Computed values

Task: estimate the r2SCAN with spin–orbit coupling result for free holes in GeHg<sub>2</sub>Se<sub>4</sub> (space group I-4) (remark: The undoped crystal's own electrons and holes change the coefficient by 10 μV/K or more up to 10¹⁹ per cm³ at 900 K, and the second set's often at heavier doping and lower temperature too. Those values hang on the gap, and on giving electrons and holes the same relaxation time. r2SCAN usually makes a gap too narrow. HSE06 gives these bands a gap of 1.14 eV).
Answer: maximum power factor per unit relaxation time (PF/τ) for Seebeck magnitudes ≥ 100 μV/K at 300 K 7.4 ×10¹⁰ W/(m K² s)

Q: What does r2SCAN with spin–orbit coupling give for free holes in BaS<sub>2</sub>Sr (space group R-3m)?
A: The peak τ-scaled power factor σS²/τ at 300 K is 16 ×10¹⁰ W/(m K² s), the peak τ-scaled power factor σS²/τ at 600 K is 55 ×10¹⁰ W/(m K² s) and the peak τ-scaled power factor σS²/τ at 900 K is 84 ×10¹⁰ W/(m K² s).

Task: estimate the DFT (r2SCAN) result for AsP<sub>3</sub>Ru<sub>2</sub> (space group Pm).
Answer: Frohlich constant for electrons 0.332, electron polaron binding energy 15 meV, conduction-band polaron mass 0.75 m0, Fröhlich coupling constant α for holes 0.214, hole polaron binding energy 9.4 meV and polaron-renormalised hole mass 0.31 m0

Task: estimate the HSE06 with spin–orbit coupling result for holes in K2Cu2ThS4 (space group C2/m).
Answer: Seebeck coefficient at 300 K and a carrier concentration of 1e+18 cm⁻³ 595 μV/K, Seebeck coefficient at 300 K and a carrier concentration of 1e+19 cm⁻³ 397 μV/K, Seebeck coefficient at 300 K and a carrier concentration of 1e+20 cm⁻³ 202 μV/K and Seebeck coefficient at 300 K and a carrier concentration of 1e+21 cm⁻³ 41 μV/K

Q: What does r2SCAN+rVV10 give for GeI<sub>2</sub>La<sub>2</sub> (space group P-3m1)?
A: The rms thermal displacement of La atoms parallel to c at 298 K is 0.100 Å, the rms vibrational amplitude of lanthanum in a direction perpendicular to c at 298 K is 0.091 Å, the rms thermal displacement of Ge atoms parallel to c at 298 K is 0.100 Å, the rms vibrational amplitude of germanium in a direction perpendicular to c at 298 K is 0.094 Å, the rms thermal displacement of I atoms parallel to c at 298 K is 0.112 Å and the rms vibrational amplitude of iodine in a direction perpendicular to c at 298 K is 0.124 Å.

Q: What does r2SCAN+rVV10 and r2SCAN give for defect chalcopyrite zinc aluminum telluride (remark: signs depend on the cell's orientation)?
A: The e<sub>14</sub> is 0.06 C/m², the e<sub>15</sub> is 0.02 C/m², the e<sub>31</sub> is 0.01 C/m² and the e<sub>36</sub> is 0.08 C/m².

Task: estimate the DFT (r2SCAN) result for CaGd2O4 (space group Fd-3m) (at 600 K).
Answer: 100 × F<sub>cubic</sub>/F<sub>harmonic</sub> at classical thermal displacements 23, percentage contribution of four-phonon processes to the scattering of heat-carrying phonons 9 and tunnelling contribution as a percentage of thermal conductivity 8

Task: estimate the r2SCAN and HSE06 result for cubic GdNiSb.
Answer: total (electronic + ionic) dielectric constant 18.6

Task: estimate the DFT (r2SCAN) result for CaGe<sub>2</sub>O<sub>7</sub>Zr (space group C2).
Answer: position of the strongest infrared absorption band 728 cm⁻¹, I<sub>IR</sub> of the strongest band 1795 km/mol, total integrated IR intensity 9440 km/mol and maximum polar-mode LO frequency ω<sub>LO</sub> 924 cm⁻¹

Task: estimate the HSE06 with spin–orbit coupling result for Zn$_2$GeSiAs$_4$ (space group I-4).
Answer: intrinsic Seebeck coefficient at 900 K with DOS scattering -476 μV/K

Task: estimate the DFT (r2SCAN) result for Ag<sub>2</sub>MnS<sub>4</sub>Sn (space group I-4) (for T = 300 K).
Answer: lattice thermal conductivity 0.78 W/(m·K), κ<sub>L</sub> (isotopically pure) 0.78 W/(m·K), phonon thermal conductivity for a grain size of 100 nm 0.60 W/(m·K), lattice thermal diffusivity 0.48 mm²/s, C<sub>V</sub> 1.62 MJ/(m³ K) and C<sub>v</sub>-weighted anharmonic phonon linewidth as % of frequency 4.3

Task: estimate the r2SCAN+U result for PbFeO(BO3) (space group Pnma).
Answer: mean on-site interatomic force constant (IFC) for Pb 135 N/m, mean on-site interatomic force constant (IFC) for Fe 250 N/m, mean on-site interatomic force constant (IFC) for B 586 N/m and mean on-site interatomic force constant (IFC) for O 279 N/m

Task: estimate the r2SCAN+rVV10 and r2SCAN result for beta-selenium(IV) oxide.
Answer: max. thickness-shear k² 23.3 %, highest e<sub>31</sub>,f under substrate clamping 0.49 C/m² and highest figure of merit for piezoelectric energy harvesting 3.0 GPa

Task: estimate the r2SCAN+rVV10 result for cadmium(II) sulfide (space group P4<sub>2</sub>/mnm) (for T = 300 K).
Answer: lattice thermal conductivity along the a axis within a single 100 nm grain 2.6 W/(m·K), intragrain lattice thermal conductivity along b for a grain size of 100 nm 2.6 W/(m·K) and κ<sub>L</sub> ∥ c (within one 100 nm grain) 4.0 W/(m·K)

Task: estimate the DFT (r2SCAN) result for GeO<sub>16</sub>Sn<sub>7</sub> (space group Immm).
Answer: linear thermal expansion coefficient α<sub>a</sub> at 300 K 3.9 ppm/°C, coefficient of linear thermal expansion (CLTE) parallel to b at 300 K 4.4 ppm/°C and linear thermal expansion coefficient along the c axis at 300 K 3.6 ppm/°C

Task: estimate the DFT (r2SCAN) result for Be<sub>3</sub>O<sub>4</sub>Sr (space group P-62c).
Answer: mean on-site interatomic force constant (IFC) for Sr 119 N/m, mean on-site interatomic force constant (IFC) for Be 296 N/m and mean on-site interatomic force constant (IFC) for O 282 N/m

Q: What does r2SCAN+U give for Li<sub>2</sub>NiO<sub>3</sub> (space group C2/m)?
A: The maximum polar-mode LO frequency ω<sub>LO</sub> is 697 cm⁻¹.

Q: What does DFT-PBEsol give for rock-salt gadolinium monoarsenide?
A: The current-weighted average electron MFP ⟨ℓ⟩ at 300 K is 24 nm and the abs((j_↑ − j_↓)/(j_↑ + j_↓)) is 0.0 %.

Q: What does r2SCAN+U+rVV10 give for titanium(III) oxybromide (space group Pmmn) (for T = 300 K)?
A: The 100 × F<sub>cubic</sub>/F<sub>harmonic</sub> at classical thermal displacements is 17, the percentage contribution of four-phonon processes to the scattering of heat-carrying phonons is 17 and the tunnelling contribution as a percentage of thermal conductivity is 2.

Q: What does r2SCAN and r2SCAN+rVV10 give for AsBi<sub>3</sub>S<sub>6</sub> (space group Cmc2<sub>1</sub>) (remark: signs depend on the cell's orientation)?
A: The electronic contribution to the Pockels coefficient r<sub>33</sub> is 3.66 pm/V, the electronic contribution to the Pockels coefficient r<sub>13</sub> is -1.71 pm/V, the electronic contribution to the Pockels coefficient r<sub>42</sub> is 0.45 pm/V, the electronic contribution to the Pockels coefficient r<sub>51</sub> is -1.52 pm/V and the electronic contribution to the Pockels coefficient r<sub>23</sub> is 0.50 pm/V.

Q: What does DFT (r2SCAN) give for Cu3SbSe4 (space group I-42m)?
A: The ħω_ph at 50% of cumulative ρ(77 K) is 8.5 meV.

Task: estimate the r2SCAN with spin–orbit coupling result for BaCa<sub>4</sub>Te<sub>5</sub> (space group C2/m).
Answer: intrinsic charge-carrier density (n<sub>i</sub>, 900 K) 3.3e+15 per cm³

Task: estimate the hybrid DFT (HSE06) result for M-erbium orthotantalate.
Answer: optical dielectric constant 4.11, index of refraction (n) 2.03, n<sub>max</sub> − n<sub>min</sub> 0.112, reflectance R (hν < E<sub>g</sub>) 0.115 and electronic polarizability 8.72 Å³ per formula unit

Q: What does r2SCAN+U give for B<sub>2</sub>Ce<sub>3</sub>Cl<sub>3</sub>O<sub>6</sub> (space group P6<sub>3</sub>/m)?
A: The mean on-site interatomic force constant (IFC) for Ce is 158 N/m, the mean on-site interatomic force constant (IFC) for B is 618 N/m, the mean on-site interatomic force constant (IFC) for O is 301 N/m and the mean on-site interatomic force constant (IFC) for Cl is 63 N/m.